intermetallic ZrCuInAl (space group Pmmm) was studied in DFT (PBEsol), where its calculated band gap Eg equals 0.00 eV. ordered Al0.5Ga1.5Te3 (space group P1) was studied in hybrid DFT (HSE06), where its calculated band gap Eg equals 1.49 eV. AgCuZnSiSe4 (space group I-4) was studied in hybrid DFT (HSE06), where its calculated band gap Eg equals 1.47 eV. Within B3LYP, MgSnSiO5 (space group Cc) is found to have a calculated band gap Eg of 5.39 eV. Sc2TiO (scandium titanium oxide) (space group P63/mmc) was studied in hybrid DFT (HSE06), where its calculated band gap Eg equals 0.00 eV. Li2AuSi (lithium gold silicide) (space group F-43m) (on the lattice of Li2AuGe) was studied in hybrid DFT (HSE06), where its calculated band gap Eg equals 0.00 eV. intermetallic ZrPtSn (space group F-43m) was studied in mTASK, where its calculated band gap Eg equals 1.36 eV. Cu2CdSnSe3Te (space group Cm) was studied in hybrid DFT (HSE06), where its calculated band gap Eg equals 0.68 eV. KHS (space group P1) was studied in hybrid DFT (HSE06), where its calculated band gap Eg equals 2.47 eV. FePTe (space group P21/c) was studied in LAK, where its calculated band gap Eg equals 1.18 eV. Within mTASK, Cd2ZnSeTe2 (space group I-4m2) (+3.6% shear strain between [001] and [100]) is found to have a calculated band gap Eg of 1.98 eV. Mg5ZnTe3Se3 (space group R3) was studied in DFT (PBEsol), where its calculated band gap Eg equals 1.70 eV. ordered Cs0.5Li0.5I (space group P4/nmm) was studied in DFT (r2SCAN), where its calculated band gap Eg equals 4.26 eV. MgLaCuP2 (magnesium lanthanum copper phosphide) (space group P3m1) (-2.4% biaxial strain in the (11-20) plane) was studied in DFT (LDA), where its calculated band gap Eg equals 0.43 eV. ZrHf2S2Se4 (space group C2/m) was studied in hybrid DFT (HSE06), where its calculated band gap Eg equals 1.25 eV. WMnMoAl (space group F-43m) was studied in hybrid DFT (HSE06), where its calculated band gap Eg equals 0.00 eV.